Calculated properties

prereaction complex for the addition MoO$_{2}$F$_{2}$(g) + H$_{2}$O(g) → MoO(OH)$_{2}$F$_{2}$(g), S = 0; ωB97X-D3(BJ); scissile H–O bond distance 0.97 Å; MBO of the H–O bond that breaks in the reaction 0.97; d(Mo–O) for the bond formed by the reaction 2.42 Å; Mo-O MBO (bond formed on reaction) 0.21; d(H–O) for the bond formed by the reaction 3.60 Å; H-O MBO (bond formed on reaction) 0.00
activated complex in the gas-phase addition reaction between MoO$_{2}$I$_{2}$ and H$_{2}$O that gives MoO(OH)$_{2}$I$_{2}$, singlet pathway; ωB97X-D3(BJ); H···O separation in the bond undergoing cleavage 1.25 Å; Mayer bond order of the breaking H–O bond 0.40; r_Mo–O (forming bond) 2.10 Å; MBO of the forming Mo–O bond 0.66; r_H–O (forming bond) 1.18 Å; MBO of the forming H–O bond 0.50
transition state of the gas-phase reaction Mo(CO)5 + Si(OH)(OSiH3)3 → MoH(OSi(OSiH3)3)(CO)5, singlet path; second reactant: a molecular model of a lone silanol; surface modeled: silica; ωB97X-D3(BJ); H···O separation in the bond undergoing cleavage 1.51 Å; Mayer bond order of the breaking H–O bond 0.19; r_Mo–H (forming bond) 1.71 Å; MBO of the forming Mo–H bond 0.50; r_Mo–O (forming bond) 2.20 Å; MBO of the forming Mo–O bond 0.41
transition state of the gas-phase silylation Rh(acac)(cod) + SiH4 → Rh(SiH3)(cod) + Hacac, singlet path, step 1 of 2; Hacac: acetylacetone (enol), acac: acetylacetonate, cod: 1,5-cyclooctadiene; ωB97X-D3(BJ); d(H–O) for the bond formed by the reaction 2.60 Å; H-O MBO (bond formed on reaction) 0.00